Simulation summary

Formula  Symmetry  Functional  Result
bismuth zinc cobalt sulfide (BiZn8Co15S32)  No. 166  r²SCAN  D_calc 4.84 g cm⁻³; formation energy with respect to competing phases 44 meV per atom; E_coh per atom 3.81 eV/atom
platinum gold antimonide (Pt7AuSb16)  No. 2  r2SCAN+rVV10  D_calc 10.58 g cm⁻³; formation energy with respect to competing phases 5 meV per atom; E_coh per atom 4.27 eV/atom; total density of states (TDOS) at E_F 0.18 per eV per atom